DFT results

1. Ge(111), with one H on each top Ge atom, etch step (*Ge)3GeH + HBr(g) → (*Ge)3GeBr + H2(g) (HBr replacing H), 1.25 nm² cell: transition-state theory on rev-vdW-DF2//r2SCAN+rVV10 (remark: r2SCAN+rVV10 missed its lab check on barriers) log10 of the reaction rate per free site in s⁻¹ from the gas phase at 1 Torr and 25 °C -8.8, log10 of the reaction rate per free site in s⁻¹ from the gas phase at 1 Torr and 250 °C -3.4, log10 of the reaction rate per free site in s⁻¹ from the gas phase at 1 Torr and 600 °C -0.4, log base 10 of the per-second reaction rate constant of the adsorbed species at 25 °C -1.7, log base 10 of the per-second reaction rate constant of the adsorbed species at 250 °C 4.6
2. otherwise H-terminated Si(001)-(2×1) with nonrebonded SB steps, reaction SiHCl3(g) → SiCl3* + H* (dissociative adsorption) at two neighbouring atoms of a step's edge (bare Si and bare Si), 4.73 nm² cell: transition-state theory on rev-vdW-DF2//r2SCAN+rVV10 (remark: r2SCAN+rVV10 missed its lab check on barriers; a spin crossing wasn't calculated; its electronic state is in doubt) log10 of the reaction rate per free site in s⁻¹ from the gas at 1 Torr and 400 °C 2.2, log10 of the reaction rate per free site in s⁻¹ from the gas at 1 Torr and 600 °C 2.2, log10 of the reaction rate per free site in s⁻¹ from the gas at 1 Torr and 800 °C 2.2, log10 of the reaction rate per free site in s⁻¹ from the gas at 1 Torr and 1000 °C 2.2, log10[k(400 °C)/s⁻¹], starting from the adsorbed state 10.7, log10[k(600 °C)/s⁻¹], starting from the adsorbed state 11.1
3. β-ZrF4 (100) surface, ligand transfer F* + HI → I* + HF, which hands I to a top Zr atom (originally bonded to 6 F), 1.54 nm² cell: transition-state theory on RPBE//r2SCAN+rVV10 (remark: r2SCAN+rVV10 missed its lab check on barriers; a lower path may exist; the products lie above the transition state) log10 of the reaction rate per free site (s⁻¹) from the gas at 1 Torr and 150 °C -6.7, log10 of the reaction rate per free site (s⁻¹) from the gas at 1 Torr and 250 °C -5.0, log10 of the reaction rate per free site (s⁻¹) from the gas at 1 Torr and 350 °C -3.9
4. amorphous SiO2 with 4.1 OH per nm², etch step (*O)2SiF2 + PF3(g) → (*O)SiF3 + *OPF2 (PF3 breaking the Si-O back bond; once the site has reacted with 1 HF), at the Si that starts bonded to F at 1.57, F at 1.58, O at 1.60 and O at 1.61 Å, whose 1.61 Å bond breaks, 1.45 nm² cell: transition-state theory on RPBE//r2SCAN+rVV10 (remark: r2SCAN+rVV10 missed its lab check on barriers; one patch of a glass that a learned potential made; one site of one small amorphous model; the surface is metastable, as it has a lower form) log10 of the reaction rate per free site in s⁻¹ from the gas phase at 1 Torr and 25 °C -40.3, log10 of the reaction rate per free site in s⁻¹ from the gas phase at 1 Torr and 250 °C -22.7, log10 of the reaction rate per free site in s⁻¹ from the gas phase at 1 Torr and 600 °C -13.1
5. Si0.5Ge0.5(100)-(2×1), with one H on each dimer atom, etch step H2O2(g) → H2O (near the surface, with no covalent bond to it) + O (on its neighbour Ge and the site's own Si), with the surface's Ge-Si parted (the first reaction of H2O2 near the Si-Ge dimer bond of (*Ge)2(*GeH)SiH), at a site where one Si atom starts bonded to H at 1.49, Ge at 2.38, Ge at 2.39, Ge at 2.44 Å, 1.22 nm² cell: transition-state theory on HSE06-D3(BJ)//r2SCAN+rVV10 with a ωB97M-V cluster correction (remark: r2SCAN+rVV10 missed its lab check on barriers; another bond may react more easily; one random arrangement of the alloy) log10 of the reaction rate per free site (s⁻¹) from the gas at 1 Torr and 25 °C -15.9, log10 of the reaction rate per free site (s⁻¹) from the gas at 1 Torr and 250 °C -8.0, log10 of the reaction rate per free site (s⁻¹) from the gas at 1 Torr and 600 °C -3.6, log10 of the kinetic constant in s⁻¹ for the adsorbed molecule passing over the barrier at 25 °C -9.4, log10 of the kinetic constant in s⁻¹ for the adsorbed molecule passing over the barrier at 250 °C -0.2
6. AlN(0001) with co-adsorbed H on surrounding sites, reaction GaH(g) + NH2* → NH(GaH2)* (insertion in a surface bond) at a surface Al atom, H on three top atoms in four, a neighbouring Al bears H, 1.00 nm² cell: transition-state theory on RPBE//r2SCAN+rVV10 (remark: not checked against measurements; a lower path may exist; the surface rearranged as it relaxed) log10 of the reaction rate per free site in s⁻¹ from the gas at 1 Torr and 1100 °C -0.3, log10 of the reaction rate per free site in s⁻¹ from the gas at 1 Torr and 1350 °C 0.3, log10 of the reaction rate per free site in s⁻¹ from the gas at 1 Torr and 1600 °C 0.7, log10[k(1100 °C)/s⁻¹], starting from the adsorbed state 3.6, log10[k(1350 °C)/s⁻¹], starting from the adsorbed state 5.1, log10[k(1600 °C)/s⁻¹], starting from the adsorbed state 6.3
7. (0001) surface of β-Si3N4 terminated by NH2 (6.0 nm⁻²) and NH (6.0 nm⁻²), etch step (*N)2SiF2 + H2S(g) → (*N)SiF2(SH) + *NH (H2S breaking the Si-N back bond; once the site has reacted with 1 HF; the site also has a dative bond to *NH2), 1.50 nm² cell: transition-state theory on rev-vdW-DF2//r2SCAN+rVV10 (remark: r2SCAN+rVV10 missed its lab check on barriers) log10 of the reaction rate per free site in s⁻¹ from the gas phase at 1 Torr and 25 °C -39.5, log10 of the reaction rate per free site in s⁻¹ from the gas phase at 1 Torr and 250 °C -21.8, log10 of the reaction rate per free site in s⁻¹ from the gas phase at 1 Torr and 600 °C -12.3, log base 10 of the per-second reaction rate constant of the adsorbed species at 25 °C -35.4, log base 10 of the per-second reaction rate constant of the adsorbed species at 250 °C -15.4, log base 10 of the per-second reaction rate constant of the adsorbed species at 600 °C -4.8
8. bare anatase TiO2(101), etch step CH2F2(g) → CH2F (on 1 O and 1 Ti) + F (on 1 Ti) (CH2F2 breaking its C-F bond), 1.16 nm² cell: transition-state theory on RPBE//r2SCAN+rVV10 (remark: not checked against measurements) log10 of the reaction rate per free site in s⁻¹ from the gas phase at 1 Torr and 25 °C -25.1, log10 of the reaction rate per free site in s⁻¹ from the gas phase at 1 Torr and 250 °C -13.7, log10 of the reaction rate per free site in s⁻¹ from the gas phase at 1 Torr and 600 °C -7.4